[r2SCAN on HSE06 geometries] monoclinic ZrO2 (P21/c), Bi on Zr's site, charge 0, spin 1/2, about C1 symmetry, nucleus: Zr with 7 O at 2.05 to 2.28 Å, 3.95 Å from the atom with the most spin (remark: this charge is never the stable one; the isotropic part is numerically unsure by about 3 MHz; the isotropic part lacks core polarization; in a test radical the isotropic part was over 25% off the all-electron value): isotropic ⁹¹Zr hyperfine coupling a = -3.42 MHz
[r2SCAN on HSE06 geometries] ordered Hf0.5Zr0.5O2 (No. 7), Ta–La complex (Ta_Hf–La_Hf), polar orthorhombic phase, Hf and Zr in alternate (001) planes, charge +1, spin 1/2, about C1 symmetry, nucleus: Zr with 7 O at 2.01 to 2.33 Å, 2.1 Å from the atom with the most spin (remark: a lower, rearranged state exists; the isotropic part is numerically unsure by about 3 MHz; the isotropic part lacks core polarization; in a test radical the isotropic part was over 25% off the all-electron value): isotropic ⁹¹Zr hyperfine coupling a = 11.9 MHz
[r2SCAN on HSE06 geometries] ZrSiO4 (No. 141), oxygen divacancy (V_O–V_O), charge -1, spin 1/2, about C2 symmetry, nucleus: Zr with 6 O at 2.23 to 2.32 Å, with the most spin (remark: hardly checked against measurements for such a metal; this charge is never the stable one; much of the isotropic part may be the PAW potential's error; the isotropic part is numerically unsure by about 3 MHz; the orbital term is left out, and may be large; the isotropic part lacks core polarization; in a test radical the isotropic part was over 25% off the all-electron value): isotropic ⁹¹Zr hyperfine coupling a = 121 MHz